Computed values

When Sb5Se8 (F-43m) is calculated with MACE-MPA-0 (machine-learned potential), the lowest q = 0 optical phonon frequency ν_opt (minus sign if imaginary) is 37.95 cm⁻¹. We ran Stillinger-Weber (force field) on Cd₆SSe₄Te (C2, #5) and found that its lowest q = 0 optical phonon frequency ν_opt (minus sign if imaginary) is 80.84 cm⁻¹. We ran PET-MAD-S 1.6 (machine-learned potential) on Pt₃AuZn₂ (P4/mmm, #123) and found that its lowest q = 0 optical phonon frequency ν_opt (minus sign if imaginary) is 54.31 cm⁻¹. When CrIr₂Rh (I4/mmm, #139) is calculated with PET-OMat-S (machine-learned potential), the lowest q = 0 optical phonon frequency ν_opt (minus sign if imaginary) is 131.0 cm⁻¹. When Zr2NbRh (P4/mmm) is calculated with PET-OMAD-S (machine-learned potential), the lowest q = 0 optical phonon frequency ν_opt (minus sign if imaginary) is 113.9 cm⁻¹. When TiTaW (P3m1) is calculated with SevenNet-0 (machine-learned potential), the lowest q = 0 optical phonon frequency ν_opt (minus sign if imaginary) is 71.21 cm⁻¹. When IrCoNiAl₃ (Amm2, #38) is calculated with SevenNet-l3i5 (machine-learned potential), the lowest q = 0 optical phonon frequency ν_opt (minus sign if imaginary) is 102.9 cm⁻¹. When Co₅Pd₂ (C2/m, #12) is calculated with PBEsol, the lowest q = 0 optical phonon frequency ν_opt (minus sign if imaginary) is 109.6 cm⁻¹. We ran PBEsol on Hf₂Ta₂C₃ (C2/m, #12) and found that its lowest q = 0 optical phonon frequency ν_opt (minus sign if imaginary) is 123.1 cm⁻¹. When Ti₂RhN (R3̄m, #166) is calculated with PBEsol, the lowest q = 0 optical phonon frequency ν_opt (minus sign if imaginary) is 111.4 cm⁻¹. When manganese(II) nitride (R3̄c, #167) is calculated with PET-OMat-S (machine-learned potential), the lowest q = 0 optical phonon frequency ν_opt (minus sign if imaginary) is 154.3 cm⁻¹. When ScIn₂N₃ (Immm, #71) is calculated with PBEsol, the lowest q = 0 optical phonon frequency ν_opt (minus sign if imaginary) is 130.1 cm⁻¹. When Au2Cu3 (Immm) is calculated with PBEsol, the lowest q = 0 optical phonon frequency ν_opt (minus sign if imaginary) is 64.73 cm⁻¹. When In₂Ga₃PAs₄ (Imm2, #44) is calculated with PET-OMat-S+D3(BJ) (machine-learned potential), the lowest q = 0 optical phonon frequency ν_opt (minus sign if imaginary) is 45.73 cm⁻¹. We ran PET-OMat-S (machine-learned potential) on AgSn₂Se₃ (Immm, #71) and found that its lowest q = 0 optical phonon frequency ν_opt (minus sign if imaginary) is 37.37 cm⁻¹. When FePt₄Ni₇ (P1̄, #2) is calculated with MACE-MPA-0 (machine-learned potential), the lowest q = 0 optical phonon frequency ν_opt (minus sign if imaginary) is 85.56 cm⁻¹. When CrPd4 (I4/m) is calculated with PBEsol (remark: not the ground state), the lowest q = 0 optical phonon frequency ν_opt (minus sign if imaginary) is 126.3 cm⁻¹. When In2GaP2As (P-3m1) is calculated with PET-OMat-S (machine-learned potential), the lowest q = 0 optical phonon frequency ν_opt (minus sign if imaginary) is 36.98 cm⁻¹. We ran PBEsol on Ge₅SSe₃Te (R3m, #160) and found that its lowest q = 0 optical phonon frequency ν_opt (minus sign if imaginary) is 44.01 cm⁻¹. We ran PET-MAD-S 1.6 (machine-learned potential) on CaZnSn (F4̄3m, #216) and found that its lowest q = 0 optical phonon frequency ν_opt (minus sign if imaginary) is 144.8 cm⁻¹. We ran PBEsol on Zr5AgIn4 (P4/mmm) and found that its lowest q = 0 optical phonon frequency ν_opt (minus sign if imaginary) is 47.18 cm⁻¹. We ran MACE-MPA-0 (machine-learned potential) on SrAl₂As₂ (P6₃/mmc, #194) and found that its lowest q = 0 optical phonon frequency ν_opt (minus sign if imaginary) is 55.73 cm⁻¹. We ran PBEsol on Sc₄TiIr₅ (P4/mmm, #123) and found that its lowest q = 0 optical phonon frequency ν_opt (minus sign if imaginary) is 50.77 cm⁻¹. When Ta2WC3 (I4/mmm) is calculated with PBEsol, the lowest q = 0 optical phonon frequency ν_opt (minus sign if imaginary) is 112.2 cm⁻¹.